DFT results

compound & system & theory & remark & result \\
\hline
RhF6 adsorbed on Si-terminated MnP-type RhSi(011) (axes b < a < c) & - & detailed balance with unit sticking on RPBE//rev-vdW-DF2 & the same calculation in rev-vdW-DF2 missed its lab check on binding energies & log₁₀ of the desorption rate coefficient in s⁻¹ at 200 °C -41.6; log₁₀ of the desorption rate coefficient in s⁻¹ at 300 °C -31.6; log₁₀ of the desorption rate coefficient in s⁻¹ at 400 °C -24.7 \\
amorphous InGaZnO4 (cooled at 270 K/ps) & O atom (bonded to 1 In, 1 Ga and 1 Zn; 3.80 Å from the defect) at an O vacancy holding one H (charge +1; as H on metal; the missing O was bonded to 2 In, 1 Ga and 1 Zn; nearest metals In at 2.0 Å, Zn at 2.2 Å, In at 2.8 Å, Ga at 3.3 Å and Ga at 3.5 Å) & HSE06 on r²SCAN geometries & such values missed their lab check; a learned potential made the glass; includes a lasting rearrangement of the glass & NQCC C_Q for ¹⁷O 3.56 MHz \\
amorphous In-Zn oxide (In:Zn = 1:3) & 81 O atoms, defect-free, quenched sample 3 & r²SCAN with semicore states & such values missed their lab check; a learned potential made the glass & average absolute nuclear quadrupole coupling constant C_Q of ¹⁷O across all sites 2.33 MHz; average absolute nuclear quadrupole coupling constant (C_Q) of ¹⁷O for the 4 sites with 3-fold metal coordination 3.68 MHz; average absolute nuclear quadrupole coupling constant (C_Q) of ¹⁷O for the 74 sites with 4-fold metal coordination 2.25 MHz; average absolute nuclear quadrupole coupling constant (C_Q) of ¹⁷O for the 3 sites with 5-fold metal coordination 2.34 MHz \\
(111) surface of germanium with every outermost atom terminated by a single hydrogen atom & etch step (*Ge)3GeH + HF(g) → (*Ge)2GeHF + *GeH (HF breaking the Ge-Ge back bond), cell area 1.25 nm² & r²SCAN+rVV10 & - & length of the new germanium–fluorine bond in the reaction product 1.78 Å; length of the new germanium–hydrogen bond in the reaction product 1.53 Å \\
tin at the Σ3 (110) twist boundary in body-centered cubic molybdenum & one solute per 0.84 nm² of boundary area & r²SCAN & only its sign was checked against measurements & Rice-Wang change in work of separation per solute atom, solute at its most stable site on either fracture surface (negative if embrittling) -2.23 eV; ΔW$_{sep}$ per unit area with the solute on its preferred fracture surface, at the most stable site -0.42 J/m^2 \\
Mo_3 cluster on Ru(0001) with a 1/4 ML (2×2) O overlayer in hcp hollow sites & - & r²SCAN+rVV10 & the slab's magnetism may be an artefact; this method missed its lab check; reactions weren't searched for, so a lower one may exist & energy difference E(surface bonds broken) − E(lowest intact form) -4.89 eV \\
bare W(110) & reaction Ru(EtCp)2 → Ru(EtCp)* + EtCp* (Ru(EtCp)2 = bis(ethylcyclopentadienyl)ruthenium) at a full inhibitor layer of pyridine (bound by pyridine → C5H4N* + ½ H2; 4.7 per nm²), 1.48 nm² cell & rev-vdW-DF2//r²SCAN+rVV10 & not checked against measurements; from a constrained structure, not a true saddle; the inhibitors move aside, over an unknown barrier & transition-state energy relative to the separated reactants 7.65 eV; energy barrier with respect to the adsorbed state 8.30 eV; inhibitor-induced shift in transition-state energy (inhibited minus uninhibited surface, each at its best site) 10.54 eV \\
reaction Ni(acac)* + O* → Ni(CH3C(O)CHC(CH2)O)* + OH* on Ni(111) & acac: acetylacetonate & RPBE//rev-vdW-DF2 & the barrier may be too low, as DFT didn't follow the whole path & activation barrier with respect to the separately adsorbed reactants 1.56 eV \\
the gas-phase dissociative ionization e⁻ + TeS → Te + S⁺ + 2 e⁻ & - & ωB97M-V//ωB97X-D3(BJ) & not checked against measurements & thermodynamic threshold (T = 0 K) 13.55 eV \\
non-crystalline In–Ga–Zn oxide with [In]:[Ga]:[Zn] = 3:2:1 & O atom (bonded to 2 In and 1 Ga; 2.78 Å from the defect) at an O vacancy holding two H (charge +2; as one H on metal and a hydroxyl; the missing O was bonded to 2 In, 1 Ga and 1 Zn; nearest metals Ga at 1.9 Å, Zn at 2.4 Å, In at 2.7 Å, In at 3.0 Å and In at 3.7 Å) & r²SCAN & such values missed their lab check; a learned potential made the glass & NQCC C_Q for ¹⁷O 5.02 MHz; asymmetry parameter of the nuclear quadrupole interaction 0.20 \\
gas-phase electron-impact dissociative ionization SnCl$_{3}$(OAc) + e⁻ → OAc⁺ (rearranged) + SnCl$_{3}$ + 2e⁻ & - & B2GP-PLYP-D3(BJ)//ωB97X-D3(BJ) & not checked against measurements & thermodynamic threshold (T = 0 K) 11.21 eV \\
clean (111) facet of Cu & reaction AlHMe2 → AlMe2* + H* (AlHMe2 = hydridodimethylaluminium), surface cell area 0.88 nm², p = 10 Pa & transition-state theory on r²SCAN+rVV10 & this method missed its lab check on sticking probabilities; assumes that the H is carried off; no saddle was found & log10 of the net turnover frequency in s⁻¹ at 150 °C, neglecting competing reactions 4.5; log10 of the net turnover frequency in s⁻¹ at 250 °C, neglecting competing reactions 4.5; log10 of the net turnover frequency in s⁻¹ at 350 °C, neglecting competing reactions 4.4; log10 of the net turnover frequency in s⁻¹ at 450 °C, neglecting competing reactions 4.4 \\
baddeleyite (ZrO$_{2}$) & titanium on the zirconium site, charge +2, spin 1, about C1 symmetry, nucleus: Zr with 7 O at 2.02 to 2.33 Å, 2.33 Å from the atom with the most spin & DD-PBE0 on HSE06 geometries & hardly checked against measurements for such a metal; a lower, rearranged state exists; the isotropic part is numerically unsure by about 3 MHz; the isotropic part lacks core polarization & a$_{iso}$(⁹¹Zr) 7.90 MHz \\
amorphous indium gallium oxide with an atomic In:Ga ratio of 2:1 & O atom (bonded to 2 In and 2 Ga; 2.58 Å from the defect) at interstitial H (charge -1; as a hydroxyl; nearest metals Ga at 2.4 Å, In at 2.4 Å, Ga at 2.4 Å, In at 2.7 Å and Ga at 2.7 Å) & LAK on r²SCAN geometries & such values missed their lab check; a learned potential made the glass; the structure isn't a minimum in HSE06; metals trap two of the electrons, and in HSE06 such forms are almost never as stable as charge +1 & NQCC C_Q for ¹⁷O -3.21 MHz \\
the aqueous equilibrium [WO2(C6H4O2)(OH)(H2O)]⁻ ⇌ [WO3(C6H4O2)(H2O)]²⁻ + H⁺ & ligand, in any protonation state: catecholate & ωB97M-V/SMD//B3LYP-D4 with no outer waters and a literature proton hydration energy & this method missed its lab check; the method's mean absolute error on like measurements is 4.1 log units & acidity constant pK_a at 25 °C 10.3; ΔG°_rxn(25 °C) 58.7 kJ mol⁻¹ \\
amorphous indium gallium oxide with an atomic In:Ga ratio of 1:5 & Ga atom (neighbours O at 1.88, 1.90, 1.90, 1.99 and 2.07 Å; nearest metal Ga at 2.91 Å; 3.92 Å from the defect) at an O vacancy (charge +1; the missing O was bonded to 3 Ga; nearest metals Ga at 1.5 Å, Ga at 1.9 Å, Ga at 2.1 Å, Ga at 3.2 Å and Ga at 3.5 Å) & HSE06 on r²SCAN geometries & not checked against measurements; a learned potential made the glass; this method's Ga and In couplings were 30 to 70% too small in two measured radicals; the isotropic part lacks core polarization; this form is never the stable one in HSE06 & ⁶⁹Ga isotropic HFC constant 33.2 MHz; ⁶⁹Ga principal hyperfine coupling (smallest in magnitude) 31.3 MHz; intermediate-magnitude principal value of the ⁶⁹Ga hyperfine tensor 31.6 MHz; gallium-69 principal hyperfine parameter A of largest magnitude 36.7 MHz \\